According to r2SCAN+rVV10, wurtzite ZnO doped with In (12.5% of cation sites), charge-compensated by cation vacancies (6.25% of cation sites) (stress-free, one quasi-random Zn39In6O48 cell) has an average Born effective charge of Zn perpendicular to the c axis of 2.10 e, a mean transverse (Born) effective charge Z*_T of Zn for displacement and polarization along c of 2.13 e, an average Born effective charge of In perpendicular to the c axis of 2.88 e, a mean transverse (Born) effective charge Z*_T of In for displacement and polarization along c of 3.21 e, an average Born effective charge of O perpendicular to the c axis of -2.07 e and a mean transverse (Born) effective charge Z*_T of O for displacement and polarization along c of -2.13 e. At the r2SCAN+rVV10 level, (Zn, Zr)-codoped w-Al0.75Sc0.25N with Zn on 8.33% and Zr on 8.33% of cation sites (stress-free, one quasi-random Al28Sc12Zr4Zn4N48 cell) shows an average Born effective charge of Zn perpendicular to the c axis of 1.90 e, a mean transverse (Born) effective charge Z*_T of Zn for displacement and polarization along c of 1.99 e, an average Born effective charge of N perpendicular to the c axis of -2.79 e and a mean transverse (Born) effective charge Z*_T of N for displacement and polarization along c of -2.98 e. According to r2SCAN+rVV10, Ca-doped wurtzite ZnO with Ca on 33.3% of cation sites (stress-free, one quasi-random Zn32Ca16O48 cell) has an average Born effective charge of Zn perpendicular to the c axis of 2.04 e, a mean transverse (Born) effective charge Z*_T of Zn for displacement and polarization along c of 2.02 e, an average Born effective charge of Ca perpendicular to the c axis of 2.23 e, a mean transverse (Born) effective charge Z*_T of Ca for displacement and polarization along c of 2.34 e, an average Born effective charge of O perpendicular to the c axis of -2.10 e and a mean transverse (Born) effective charge Z*_T of O for displacement and polarization along c of -2.12 e. At the r2SCAN+rVV10 level, Ca-doped wurtzite ZnO with Ca on 25% of cation sites (stress-free, one quasi-random Zn36Ca12O48 cell) shows an average Born effective charge of Zn perpendicular to the c axis of 2.05 e, a mean transverse (Born) effective charge Z*_T of Zn for displacement and polarization along c of 2.05 e, an average Born effective charge of Ca perpendicular to the c axis of 2.25 e, a mean transverse (Born) effective charge Z*_T of Ca for displacement and polarization along c of 2.35 e, an average Born effective charge of O perpendicular to the c axis of -2.10 e and a mean transverse (Born) effective charge Z*_T of O for displacement and polarization along c of -2.13 e. According to r2SCAN+rVV10, hexagonal wurtzite ZnO containing magnesium on 50% of cation sites, arranged as whole columns along [0001] (stress-free, Zn24Mg24O48 cell) has an average Born effective charge of Zn perpendicular to the c axis of 1.98 e, a mean transverse (Born) effective charge Z*_T of Zn for displacement and polarization along c of 2.04 e, an average Born effective charge of Mg perpendicular to the c axis of 1.87 e, a mean transverse (Born) effective charge Z*_T of Mg for displacement and polarization along c of 1.92 e, an average Born effective charge of O perpendicular to the c axis of -1.92 e and a mean transverse (Born) effective charge Z*_T of O for displacement and polarization along c of -1.98 e.